Computed values

Cs<sub>4</sub>Cu<sub>6</sub>O<sub>5</sub> in P6<sub>3</sub>/m, no. 176
functional: r²SCAN+U
volume per atom: 22.2 Å³/atom

Sr<sub>2</sub>GaGeO<sub>6</sub> in Fm-3m, no. 225
functional: r²SCAN+rVV10
formation energy: -2.43 eV atom⁻¹